First-principles data

Crystal, System, Theory, Remark, Result
H at the Rh(111)/TiN(111) coincidence interface with Ti-terminated TiN, "one solute atom per 1.00 nm², matched at 16:13 surface cells, rotated by 13.9°, TiN strained by -0.4% and -0.4%", r²SCAN, "not checked against measurements; an idealized interface, with no sites tried inside the TiN; the conductor would break within itself first", interstitial-solute segregation energy to the Rh fracture surface from bulk rhodium (negative for favorable segregation) -0.87 eV
C segregated at the Σ3 (112)[11̄0] symmetric tilt grain boundary in fcc Rh, one solute atom per 0.71 nm², r²SCAN, not checked against measurements, "free surface segregation energy E_seg (bulk Rh interstitial reference, most stable site on either fracture surface, exothermic negative) -1.16 eV"